hydroxylated (1̄11) surface of monoclinic HfO₂ with 2.3 terminal and 2.3 bridging OH groups per nm², C atom (bonded to F and 2 C, and to Hf of the surface) of intact adsorbed hexafluorobutadiene, coverage 0.76 × 10¹⁴ cm⁻² / HSE06 ΔSCF on r2SCAN+rVV10 geometries (remark: its lab check passed, but had no case like this; a bond of the surface opens) / C 1s binding energy (referenced to the vacuum level of the adsorbate-free surface, calibrated to one measured line) 291.03 eV
Sn impurity at the hcp Ru (112̄1)[11̄00] symmetric tilt GB, Ru-site substitution, solute areal density 2.39 nm⁻² / r2SCAN + Landauer transport (remark: this method missed its lab check on pure metals' clean boundaries; may not be converged) / ΔRA relative to the clean boundary 0.163 fΩ m² / RA product 0.559 fΩ m² / mean probability of electron backscattering at the interface 46.7 % / areal Landauer conductance 0.8357 ×10¹⁵ S/m²
rutile GeO2 in P42/mnm, interstitial P, with chemical potentials relative to the elements of 0 eV for P / r2SCAN with HSE06 band edges + a hydrogenic model with r2SCAN's band mass (remark: a lower state may be missing; not checked against measurements) / charge-state +2 formation energy (EF at the VB maximum) 0.05 eV / charge-state +1 formation energy (EF at the VB maximum) 3.72 eV / charge-state 0 formation energy (EF at the VB maximum) 7.45 eV
CH₃ adsorbed on the TiSi₂ (131) facet terminated by silicon and titanium (C54 structure, a axis shortest, c axis longest) / RPBE//rev-vdW-DF2 (remark: the same calculation in rev-vdW-DF2 missed its lab check on binding energies) / harmonic Gibbs free energy of adsorption at 10 Pa and 200 °C -0.54 eV / harmonic Gibbs free energy of adsorption at 10 Pa and 300 °C -0.29 eV / harmonic Gibbs free energy of adsorption at 10 Pa and 400 °C -0.05 eV
Ga₂O₃ in the amorphous phase, Ga atom (bonded to 4 O at 1.80 to 1.88 Å), no defects, quench #3 / LAK on r2SCAN geometries (remark: such values missed their lab check; a learned potential made the glass) / ⁷¹Ga quadrupolar coupling constant C_Q -19.0 MHz
wurtzite GaN with Yb on 8.33% of the cation sites, stress-free, one quasi-random Ga44Yb4N48 cell / DFT-PBEsol (remark: not checked against measurements) / electromechanical coupling coefficient k_t² 3.1 %
wz-Al₀.₆₇Sc₀.₃₃N with a cation-site B concentration of 16.7%, (0001) layer biaxially strained by -2%, one Al₂₄Sc₁₆B₈N₄₈ quasirandom cell, no configurational averaging / HSE06 on r2SCAN+rVV10 geometries (remark: this method missed its lab check) / calculated Eg (counting any defect levels) 3.4 eV
In single atom on a free-standing 1H-TaS₂ monolayer with a single O-for-S substitution in the top S layer, landing site for approach from below / rev-vdW-DF2 (remark: the same calculation in r2SCAN+rVV10 missed its lab check) / Δz from the sheet mid-plane (positive upward) -3.77 Å
HCHO* on the Si-terminated hexagonal MoSi₂(101̄1) surface / rev-vdW-DF2 (remark: this method missed its lab check on binding energies) / harmonic Gibbs free energy of adsorption at 10 Pa and 200 °C -0.59 eV / harmonic Gibbs free energy of adsorption at 10 Pa and 300 °C -0.33 eV / harmonic Gibbs free energy of adsorption at 10 Pa and 400 °C -0.07 eV
gas-phase reaction [AlH2(vinyl)]2 → 2 AlH2(vinyl) / a collision-limit estimate on PBE0-D3(BJ) (remark: not checked against measurements) / log10(k∞,max/s⁻¹) at 200 °C 3.3 / log10(k∞,max/s⁻¹) at 300 °C 6.1 / log10(k∞,max/s⁻¹) at 400 °C 8.1
CdS in F-43m, slip by 1/6[11-2] on (111), in the glide set / DFT-r2SCAN (remark: not checked against measurements) / γus (normal relaxation only) 613 mJ/m² / normalised shear displacement at the peak of the γ-line, out-of-plane relaxation only 0.5 / maximum restoring stress, relaxation along the plane normal only 8.51 GPa / generalized stacking fault energy (GSFE) at the end of the slip path, relaxed only normal to the fault plane -9.7 mJ/m²
free-standing (11-20) film of 3 cation layers cut from hexagonal (P-3m1) La2O3, Miller indices referred to a 3.9 × 3.9 × 6.1 Å cell, clean surface / r2SCAN+rVV10 (remark: not checked against measurements) / vertical distance from cation layer 1 to cation layer 2, counted from the surface and averaged over the upper and lower faces 1.898 Å